Formula	Symmetry	Method	Remark	Lattice constant c [angstrom]
FeNi2	P-6m2	PBE	doubtful	12.30